Simulation summary

We ran r2SCAN+rVV10 on Cs2Pd2Au in R-3m and found that its ⟨q_Bader⟩(Cs) is 0.52 e, its ⟨q_Bader⟩(Pd) is -0.29 e and its ⟨q_Bader⟩(Au) is -0.47 e.
We ran r2SCAN on Zn2Ge3O8 in C2/m and found that its ⟨q_Bader⟩(Zn) is 1.39 e, its ⟨q_Bader⟩(Ge) is 2.52 e and its ⟨q_Bader⟩(O) is -1.29 e.